Within BEEF-vdW, a (100) film of Y2Mo2Ge2C (about 9 Å thick (on the ordered crystal's own axes), with Cr for the outermost Mo) is found to have a calculated band gap of 0.00 eV.
Within DFT-HSE06, a SnGeTe2(100) slab (Fdd2, orthorhombic) (10.8 Å thick film) is found to have a calculated band gap of 0.47 eV.
Within HSE03, In3Te (P4/mmm, tetragonal) is found to have a calculated band gap of 0.00 eV.
Ruddlesden-Popper Ba2SnO4 was studied in DFT-HSE06, where its calculated band gap equals 4.43 eV.
Ti2VCN2 (I4/mmm) was studied in HISS, where its calculated band gap equals 0.00 eV.
Within DFT-PBEsol, a Sr3BeN2O(110) slab (P4/mmm, tetragonal) (5.3 Å thick film) is found to have a calculated band gap of 0.85 eV.
Within DFT-HSE06, the (101) surface of Ca4SnP (P4/mmm) (8.2 Å film) is found to have a calculated band gap of 0.00 eV.
Pt2Cu (Pnma, orthorhombic) was studied in HISS+SOC, where its calculated band gap equals 0.00 eV.
Within DFT-PBEsol, YCo3NiSn6 (Cm, monoclinic) is found to have a calculated band gap of 0.00 eV.
Ti4TaN4 (I4/m, tetragonal) was studied in HISS, where its calculated band gap equals 0.00 eV.
Within HSE12s+SOC, a LaTlSeTe(11-20) slab (R3m, rhombohedral) (6.7 Å thick film) is found to have a calculated band gap of 1.37 eV.
The (100) surface of WRh (Pmma) (8.8 Å film) was studied in DFT (LDA), where its calculated band gap equals 0.00 eV. Measurements on bulk WRh (phase not stated) find a band gap of 0 eV (a metal, no gap).
a CoPd3Ni4(100) slab (I4/mmm, tetragonal) (5.5 Å thick film) was studied in HISS, where its calculated band gap equals 0.00 eV.
Within GW (G0W0@r2SCAN), Ge3SeTe2 (P3m1, trigonal) is found to have a calculated band gap of 0.58 eV.
Within DFT-HSE06, Pd6Al (R-3, rhombohedral) is found to have a calculated band gap of 0.00 eV.
Within DFT-HSE06, a Ga3Al2N2Sb3(010) slab (Cm, monoclinic) (3.8 Å thick film) is found to have a calculated band gap of 2.25 eV.